Computed values

| Formula | Space group | Case | Theory | ΔE_sub [eV] |
|---|---|---|---|---|
| cubic SnHgCa2 | #225 | Ag-for-Hg substitution (Ag_Hg), 1 in 8 | SG4 | 0.5 |